| formula | symmetry | case | method | ΔHf [eV/atom] |
|---|---|---|---|---|
| Ra2ZnTeO6 | R-3m | - | r2SCAN | -2.14 |
| CsScO2 | #122 | - | r2SCAN | -2.92 |
| IrPdSi | #216 | - | r2SCAN | -0.63 |
| LiBiZn7Sn3O16 | P2 | - | r2SCAN | -1.65 |
| BaCuBe12 | #226 | - | r2SCAN | 0.06 |
| Sr3P2O | #167 | - | r2SCAN | -1.72 |
| Ni3Sn2Si2 | #11 | - | r2SCAN | -0.25 |
| Mg2Zr5O12 | #1 | - | r2SCAN | -3.55 |
| CuMnS2 | Pnma | - | r2SCAN | -0.69 |
| ordered Mg0.5Zn0.5S | #160 | NSP calculation | r2SCAN | -1.30 |
| TbBeP | #194 | - | r2SCAN | -1.12 |
| Ba4SnTe5 | #79 | - | HSE06 | -1.67 |